DFT results

- HoPdBi (space group F-43m): r2SCAN meta-GGA formation energy -1.1 eV per atom